crystal  symmetry  case  theory  remark  result
SrLaGa2 intermetallic  No. 2  neutral Sr self-interstitial, 32-atom cell  vdW-DF-cx  -  density of states within about 0.4 eV of the Fermi level 0.766 states/eV per atom
yttrium telluride (YTe2)  No. 129  (100) surface plane, 11.0 Å film  HSE12s  -  computed band gap 0.0 eV
Ta2W2C3Si  No. 12  -  r2SCAN  doubtful: it includes the strain energy of another functional's geometry  formation energy -0.1 eV per atom
(010) In3Ga2P2As3 surface  No. 8  8.2 Å film  r2SCAN  -  electron affinity 3.8 eV
gallium antimonide (GaSb)  No. 119  (100) surface plane, 13.6 Å film  r2SCAN  -  density of states within about 0.2 eV of the Fermi level 0.422 states/eV per atom
Mn5ZnGa2 intermetallic  No. 139  (100) surface plane, 5.6 Å film  HSE06  doubtful  work function 4.3 eV
(110) Ga2GeSe surface  No. 122  4.0 Å film  HSE06  -  ionization potential 5.5 eV
Zr3Ti2N5  Immm  (010) surface, 8.9 Å film  LDA  -  computed band gap 0.0 eV
hafnium zirconium niobium nitride (Hf3ZrNb2N6)  No. 187  neutral N monovacancy (next to 3 Hf and 3 Nb), 48-atom cell  r2SCAN  -  mean outward shift of the defect site's first shell of neighbours -0.002 Å; largest shift of a host atom 0.069 Å
Ca2Au2Cu intermetallic  No. 71  -  r2SCAN  -  lattice constant a 4.107 Å; lattice constant b 6.271 Å; lattice constant c 8.635 Å; density 8.029 g/cm³; mean distance to the nearest neighbour 2.805 Å; shortest distance between two atoms 2.647 Å
Nb2CoAl3 intermetallic  -  (10-10)-oriented film, about 13 Å thick (on the ordered crystal's own axes), with Ru for the outermost Al  PBEsol  -  work function 4.4 eV
magnesium yttrium aluminum germanide (MgYAlGe2)  No. 156  (11-20) surface plane, 6.4 Å film  PBEsol  -  surface energy 1.2 J/m²
BaB2SiSe6  No. 1  -  N12-SX  -  computed widest gap near the Fermi level 3.199 eV; computed gap between filled and empty levels 3.199 eV
YbRhIn5 intermetallic  No. 123  Ta replacing Yb, 1 in 4  r2SCAN  doubtful  density of states within about 0.4 eV of the Fermi level 0.780 states/eV per atom
indium gallium aluminum arsenide (In3Ga2Al3As8)  No. 8  Cd replacing Ga (site 1 of 2), 1 in 6  PBEsol  -  substitution energy 0.9 eV
cadmium mercury sulfide (CdHg2S3)  No. 44  (010) surface plane, 12.4 Å film  vdW-DF3-opt2  -  computed smallest direct gap 0.657 eV